Task: estimate the r²SCAN result for CaNd3Sc4Te8 (R3m).
Answer: width of the hyperbolic range of photon energy 0.00 eV, chroma C* 12, lightness L* 53, redness a* 10, yellowness b* -6 and least plasma energy over polarisations 1.08 eV

Q: What does r²SCAN+rVV10 give for Mg2Zr3N5 (C2/m, #12)?
A: The formation energy is -1.7 eV/atom.